C$_{10}$H$_6$Tl$_2$F$_4$N$_4$ (space group C2/m); HSE06+D3; ρ$_{calc}$ 3.253 g/cm3; average distance from each atom to its closest neighbor 1.373 Å; lattice parameter a 10.50 Å; cell length b 9.710 Å; c lattice constant 6.683 Å; conventional unit cell angle β 92.61 degrees